PBE+D3 predicts that a 2D form of Sb$_{2}$S$_{3}$ [#62] (1 ML) has a directionally averaged hole effective mass (harmonic mean) of 1.047 m_e.